Computed values

Crystal  Space group  Case  Theory  Result
C7H7ClO4  P-1, no. 2  under biaxial strain of +1.5% in the (010) plane  HSE06+D3  calculated smallest direct gap 3.951 eV
C2Cl4N3P  Cmcm, no. 63  at 2 GPa  HSE06+D3  calculated smallest direct gap 4.762 eV; hole mass (harmonic mean over directions) 1.446 m_e
Ga6SbN2As5  Cm, no. 8  -  hybrid DFT (HSE06)  calculated smallest direct gap 0.918 eV
C18H4I4N4S4  P-1  at 6 GPa  MS1  calculated smallest direct gap 1.359 eV